Calculated properties

According to transition-state theory on r²SCAN+rVV10, the reaction [CH3S]* + HfCl4 → Cl* + [CH3S]HfCl3 at a full inhibitor layer of methanethiol (bound by MeSH + OH* → CH3S* + H2O; 3.3 per nm²) on amorphous HfO2 with 6.7 OH per nm² (1.19 nm² cell, gas at 10 Pa) (remark: not checked against measurements; from a constrained structure, not a true saddle; one patch of a glass that a learned potential made; the constraint may raise the top; the products lie above the transition state; with estimated vibrations) has a log10 of the forward prefactor in s⁻¹ at 250 °C, with the adsorbed state as the initial state of 13.1 and a log10[k(250 °C)/s⁻¹] for the adsorbed precursor state reacting of 2.8.